Simulation summary

When monoclinic potassium chromium oxide (KCr5O8) [C2/m] is calculated with r²SCAN+U, the mean atoms-in-molecules (AIM) basin volume for K is 17.9 Å3, the mean atoms-in-molecules (AIM) basin volume for Cr is 7.8 Å3 and the mean atoms-in-molecules (AIM) basin volume for O is 12.3 Å3. We ran DFT-r2SCAN on triclinic AgSrP3O9 [P-1] and found that its ratio of bulk to shear moduli (K/G) is 2.42, its longitudinal wave velocity is 4.90 km s⁻¹, its transverse elastic wave velocity vt is 2.53 km s⁻¹, its Debye velocity is 2.83 km s⁻¹, its Debye temperature TD is 354 K and its minimum lattice thermal conductivity is 0.98 W/(m K).